The (110) surface of vacancy-ordered double perovskite Cs2WCl6 (Fm-3m) (10.7 Å film) was studied in GGA-PBEsol, where its γ_surf equals 0.11 J/m2.
silver(10-11) (R-3m) (4.9 Å thick layer) was studied in PET-MAD-S 1.6 (machine-learned potential) (remark: doubtful), where its γ_surf equals 0.91 J/m2. Measurements on Ag (Fm-3m) find a mean surface energy of 1.14 J/m² (crystal-vapor).
The (001) surface of NbPSe (Immm) (18.6 Å film) was studied in GGA-PBEsol, where its γ_surf equals 1.20 J/m2.
Zn replacing Ni (next to 4 Mn and 8 Ni) in MnPdNi6 (P4/mmm) (16.7% Zn doping) was studied in GGA-PBEsol, where its average DOS within approximately ±0.4 eV of the Fermi level equals 1.230 states/eV per atom, its degree of spin polarisation around E_F equals -20.84 %, its net spin magnetisation per cell equals 5.451 Bohr magnetons and its max. atomic spin moment m_s equals 3.058 Bohr magnetons.
RbK2AgCr2O8 (P-3m1) was studied in GGA-PBE, where its formation energy per atom equals -1.81 eV per atom.
Within GGA-PBEsol, the (11-20) surface of Mg2PCl (P-6m2) (9.0 Å film) is found to have a mean nearest-neighbor separation of 2.569 Å, a vertical distance between the film's topmost and bottommost nuclei of 7.489 Å and a min. internuclear distance of 2.532 Å.
A neutral Ti-on-Si antisite (site 6 of 8) in HfTi2TaSi8 (Pm) (24-atom cell, from the pure elements) was studied in GGA-PBEsol, where its formation enthalpy equals 0.34 eV.
Within GGA-PBEsol, a neutral Ta-site vacancy in ordered LiTa0.5Nb0.5O3 (R3) (supercell of 40 atoms) is found to have a mean outward relaxation of the nearest neighbours around the defect of 0.301 Å and a maximum change in position of a host atom of 0.633 Å.
Within MACE-MPA-0 (machine-learned potential), NbTiN2 (P4/mmm) is found to have an atomic volume of 10.3 Å³ per atom.
As replacing Te (next to 2 Bi and 1 Sb) in a sheet of BiSbTe3 (1-in-12 replacement) was studied in GGA-PBE, where its vacuum work function equals 5.11 eV.
Hg3Zn3TeSe5 (P31m) was studied in Stillinger-Weber (force field), where its arithmetic mean of the Voigt and Reuss shear moduli equals 23.88 GPa, its VRH Young's modulus equals 63.14 GPa, its highest Γ-point phonon frequency of the simulation cell equals 309.5 cm⁻¹ and its enthalpy of mixing ΔH_mix from the P3m1 end members HgZnSe2 and HgZnTe2 equals -0.535 meV atom⁻¹.
S replacing Cl in cesium magnesium chloride (P63/mmc) (1-in-18 replacement) was studied in r²SCAN, where its length of lattice vector a equals 7.307 Å, its unit-cell parameter c equals 6.170 Å, its average of the 2 shortest interatomic distances from the doping site equals 2.531 Å and its relative change in mean atomic volume equals 0.486 %.
ordered Hf0.5Ti0.5O2(100) (I-4m2) (7.8 Å thick layer) was studied in r²SCAN+rVV10 (remark: doubtful: it includes the strain energy of another functional's geometry), where its γ_surf equals 1.05 J/m2.
Al replacing Zn in IGZO (R3m) (1-in-4 replacement) was studied in LDA (remark: doubtful: it includes the strain energy of another functional's geometry), where its substitutional energy equals -2.79 eV.
In replacing Si (site 4 of 5) in ordered Ge0.5Si2.5N4 (Pm) (1-in-10 replacement) was studied in SevenNet-l3i5+D3(BJ) (machine-learned potential), where its substitutional energy equals 6.33 eV.
Na2CoGaO4 (C2/m) was studied in r²SCAN, where its calculated widest gap in the density of states around E_F equals 2.027 eV and its calculated highest occupied to lowest unoccupied eigenvalue gap equals 2.027 eV.